Computed values

Task: estimate the HSE06 result for Fe substituting for Ti in cubic SrTiO3 [Pm-3m] (1 in 8).
Answer: theoretical HOMO-LUMO gap 0.000 eV, net spin magnetisation per cell 4 μ_B and largest local spin magnetic moment μ_spin 3.609 μ_B

Q: What does HSE06@PBE give for the N_O defect (3-fold site) in tetragonal Zr2HfGeO8 [I-4, #82] (1 in every 16 substituted)?
A: The theoretical HOMO-LUMO gap is 2.765 eV, the net spin magnetisation per cell is 1 μ_B and the largest local spin magnetic moment μ_spin is 0.262 μ_B.

Task: estimate the GGA-PBE result for the V_As× defect (next to 4 Ga) in trigonal Ga2AlAs3 [P3m1, #156] (24-atom host supercell) (remark: doubtful: the moment doesn't fit the electron count, so bands are partly filled on this k-mesh).
Answer: theoretical HOMO-LUMO gap 0.000 eV

Task: estimate the GGA-PBE result for the Ge_Sn× defect (next to 3 Si and 1 Sn) in trigonal Sn3GeSi2 [P3m1, #156] (24-atom host supercell).
Answer: theoretical HOMO-LUMO gap 0.000 eV

Q: What does r2SCAN+D3(BJ) give for the H_i× defect in rhombohedral Sb2Se3 (35-atom host supercell)?
A: The theoretical HOMO-LUMO gap is 0.000 eV.

Q: What does PBE+D3 give for the In_Se× defect in a sheet of In2SeS (36-atom host supercell)?
A: The theoretical HOMO-LUMO gap is 0.000 eV.

Task: estimate the r²SCAN result for the C_N defect in AlN (doped with 5.56% carbon) (remark: doubtful).
Answer: theoretical HOMO-LUMO gap 0.820 eV

Task: estimate the AM05 result for the C_N defect (site 4 of 7) in rhombohedral Y3Sc4N7 [R3m, #160] (doped with 14.3% carbon).
Answer: theoretical HOMO-LUMO gap 0.000 eV

Q: What does WC give for trigonal Ga2AsSb [P3m1, #156]?
A: The theoretical HOMO-LUMO gap is 0.000 eV.

Q: What does GGA-PBEsol give for the C_N defect (next to 6 Al) in rhombohedral GaAlN2 [R-3m, #166] (doped with 25% carbon)?
A: The theoretical HOMO-LUMO gap is 0.000 eV.

Task: estimate the PBE+D3(BJ) result for the P_S defect (site 1 of 3) in trigonal Mo2S3Se [P3m1, #156] (doped with 8.33% phosphorus).
Answer: theoretical HOMO-LUMO gap 0.000 eV

Q: What does LDA give for the V_Ru× defect in hexagonal KBa3Ru2O9 [P63/mmc, #194] (30-atom host supercell)?
A: The theoretical HOMO-LUMO gap is 0.000 eV.

Q: What does HSE06 give for the P_S defect in trigonal Mo2STe3 [P-3m1, #164] (doped with 16.7% phosphorus) (remark: doubtful: the step to a band edge, which was taken from another method's bands, may not hold here)?
A: The theoretical HOMO-LUMO gap is 0.000 eV.

Task: estimate the HSE06 result for monoclinic Hg2Zn3S2Te3 [Cm, #8].
Answer: theoretical HOMO-LUMO gap 0.118 eV

Task: estimate the PBE0 result for the V_As× defect in SC16 AlAs (32-atom host supercell).
Answer: theoretical HOMO-LUMO gap 0.000 eV and largest local spin magnetic moment μ_spin 0.056 μ_B

Q: What does rev-vdW-DF2 give for the Bi_i× defect in monoclinic BiSb3Se3Te3 [Pm, #6] (40-atom host supercell)?
A: The theoretical HOMO-LUMO gap is 0.000 eV.

Q: What does WC give for Ga3Sb2As [Imm2]?
A: The theoretical HOMO-LUMO gap is 0.086 eV.

Task: estimate the HSE06@PBE result for a neutral Br interstitial in Ca2NBr [R-3m] (under +2.25% of biaxial strain in the (0001) plane (on the ordered crystal's own axes), 28-atom cell).
Answer: theoretical HOMO-LUMO gap 2.663 eV, net spin magnetisation per cell 1 μ_B and largest local spin magnetic moment μ_spin 0.250 μ_B

Q: What does GGA-PBEsol give for As substituting for S (site 4 of 4) in HfSnS4 [P3m1] (25% As)?
A: The theoretical HOMO-LUMO gap is 0.000 eV.

Task: estimate the GGA-PBE result for the Y_i× defect in orthorhombic YScInN3 [Pmmm, #47] (24-atom host supercell).
Answer: theoretical HOMO-LUMO gap 0.000 eV and theoretical largest gap near EF 0.203 eV

Q: What does SCC-DFTB+LJ (tight binding) give for monoclinic C [C2/m, #12]?
A: The theoretical HOMO-LUMO gap is 0.077 eV.

Q: What does PBE+D3(BJ) give for Hg3Zn2CdS3Se3 [P31m]?
A: The theoretical HOMO-LUMO gap is 0.130 eV.

Q: What does PBE0 give for the Pb_Ga defect in trigonal GaP [P3m1, #156] (1 in every 18 substituted)?
A: The theoretical HOMO-LUMO gap is 0.961 eV and the largest local spin magnetic moment μ_spin is 0.087 μ_B.

Task: estimate the optB88-vdW result for the Mg_In defect in InN (1 in every 18 substituted).
Answer: theoretical HOMO-LUMO gap 0.000 eV

Task: estimate the GGA-PBEsol result for InGaPAs [Pmm2] (under -1% of biaxial strain in the (001) plane ({001} on the underlying tetragonal axes)).
Answer: theoretical HOMO-LUMO gap 0.066 eV

Q: What does GGA-PBE give for antiperovskite Ti3TlN?
A: The theoretical HOMO-LUMO gap is 0.000 eV.

Task: estimate the GGA-PBEsol result for the Cl_S defect in tetragonal Pb2SSe [P4/nmm, #129] (1 in every 8 substituted).
Answer: theoretical HOMO-LUMO gap 0.000 eV

Task: estimate the PBE+D3(BJ) result for Sb substituting for Se in Bi2Te2Se [R-3m] (under -1% of biaxial strain in the (0001) plane (on the ordered crystal's own axes), 25% Sb).
Answer: theoretical HOMO-LUMO gap 0.000 eV

Q: What does r²SCAN give for the Cd_Ga defect (site 3 of 3) in trigonal InGaP2 [P3m1, #156] (doped with 16.7% cadmium)?
A: The theoretical HOMO-LUMO gap is 0.000 eV.

Task: estimate the rev-vdW-DF2 result for P substituting for S (next to 3 Ge) in SnGeS4 [P-3m1] (1 in 16).
Answer: theoretical HOMO-LUMO gap 0.000 eV

Task: estimate the HSE06 result for hexagonal Sr6GaN5 [P63/mcm, #193].
Answer: theoretical HOMO-LUMO gap 1.169 eV

Task: estimate the HSE06 result for the As_S defect (next to 3 Hg and 1 Zn) in trigonal MgHgZn2S4 [P3m1, #156] (1 in every 16 substituted).
Answer: theoretical HOMO-LUMO gap 0.000 eV